Simulation summary

1. Ge1 S4 Sc5, film, in (110) orientation,, approximately 12 Å thick, {210} in cubic notation: HSEsol+SOC density of states within about 0.2 eV of the Fermi level 0.381 states/eV per atom
2. Al3 In4 P7 [R3m], O incorporated on the P sublattice (site 4 of 7), substituted fraction x = 1/21: r²SCAN (remark: doubtful: the moment doesn't fit the electron count, so bands are partly filled on this k-mesh) net spin moment of the cell 0.875 μB, largest spin moment on one atom 0.055 μB
3. Ti3VC3 [Cmcm], (001) surface, 6.5 Å film: DFT-LDA density of states within about 0.2 eV of the Fermi level 0.544 states/eV per atom
4. La2SiO5 [P21/c], Ca substituting for La (8-fold site), 1 in 8: GGA-PBEsol (remark: doubtful: the moment doesn't fit the electron count, so bands are partly filled on this k-mesh) theoretical widest gap near the Fermi level 4.640 eV, theoretical gap between filled and empty levels 0.000 eV [expt.: La2SiO5 (P21/c): optical gap = 4.94 eV (undoped, indirect Tauc plot, diffuse reflectance)]
5. Al1 Ga4 N3 P2 [C2]: vdW-DF3-opt2 hole mass (harmonic mean over directions) 0.320 m_e
6. Al8 Fe5 [I-43m]: rMS-RPBEl density of states within about 0.4 eV of the Fermi level 0.380 states/eV per atom, spin polarisation near the Fermi level -40.05 %, largest spin moment on one atom 1.996 μB
7. Ga2 Hg1 Se2 [C2/m]: GGA-PBEsol hole mass (harmonic mean over directions) 0.234 m_e, shear modulus (Hill average) 11.00 GPa, Young's modulus (Hill average) 28.09 GPa, Poisson's ratio (Hill average) 0.277, longitudinal speed of sound in a polycrystal 2.382 km/s
8. C4 Nb1 Ta3 [R-3m]: MACE-MPA-0 (machine-learned potential) energy of formation -0.62 eV per atom
9. Al1 Si1 Te1 [R-3m], 2D slab, 2-layer stack: LDA+SOC electron affinity 3.78 eV
10. La2Pt2Mg [P4/mbm]: DFT-LDA elastic Debye temperature 202.8 K
11. C2 Ca1 Ru2 [I4/mmm], neutral Ca on the Ru site, 25-atom supercell, elemental reference states: r²SCAN defect formation energy 1.20 eV
12. N1 Nb1 Ta1 [P-3m1]: OFR2 density of states within about 0.2 eV of the Fermi level 0.443 states/eV per atom
13. Cr8 Ga1 Ta3 [P3m1], Fe incorporated on the Cr sublattice (site 2 of 4), substituted fraction x = 1/24: WC (remark: doubtful: it includes the strain energy of another functional's geometry) substitution energy -0.37 eV
14. Ge6 Ti2 V1 [C222], (001)-oriented surface, 20.0 Å thick layer: PET-OMat-S (machine-learned potential) surface energy 1.22 J/m²
15. B2 Mo1 Ni1, film, in (001) orientation,, about 13 Å thick, orientation given in the ordered crystal's axes, with platinum in place of the outermost nickel: HSE12 work function 5.17 eV
16. Nb4 Pd5 [I4/mmm], neutral Nb vacancy, 27-atom host supercell, Nb-rich regime: rev-vdW-DF2 (remark: doubtful: it includes the strain energy of another functional's geometry) defect formation energy 2.20 eV